First-principles data

PBE run on TiSe₂, neutral Vac_Se in a sheet, 36-atom cell finished: work function φ = 5.19 eV
PBEsol run on Fe₃NiP₂(100) (Pmn2₁), 3.5 Å film finished: work function φ = 4.68 eV
PBE run on PtCu₂(100) (I4/mmm), 4.1 Å film finished: work function φ = 4.88 eV
PBE run on RuIr(11-20) (P-6m2), 4.1 Å film finished: work function φ = 4.86 eV
r²SCAN+D3(BJ)-ATM run on TiIrO₄(100) (Cmmm), 9.5 Å film finished: work function φ = 5.99 eV
WC run on Ru2PtNi (P4mm), (110) surface, 5.7 Å film finished: work function φ = 5.13 eV
r2SCAN run on ZrTiSi₄(110) (F222), 4.2 Å film finished: work function φ = 3.59 eV
PBE run on TaMoN2, (10-10) film, about 8 Å thick, with As for the outermost N finished: work function φ = 4.79 eV
PBE run on MgZnO₂(100) (Cmmm), 11.8 Å film finished: work function φ = 5.91 eV
r2SCAN run on LiZn, (111) surface slab, about 14 Å thick finished: work function φ = 2.94 eV
PBEsol run on WP(11-20) (P-6m2), 6.4 Å film finished: work function φ = 4.67 eV
PBE run on Ni2GeSi (P21/m), (010) surface, 3.4 Å film finished: work function φ = 4.54 eV